First-principles data

The (110) surface of Ag2HgSiTe2Se2 (space group C2) was studied in r²SCAN, where its surface energy equals 0.26 J/m².

Pd₂TiIn (211) (space group Fm3̄m) was studied in r²SCAN, where its surface energy equals 1.59 J/m².

Within r²SCAN, Rb₂Ge₂S₅ (130) (space group C2/c) is found to have a surface energy of 0.19 J/m².

Within r²SCAN, Cs₂Na₂B₁₀O₁₇ (100) (space group C2/c) is found to have a surface energy of 0.37 J/m².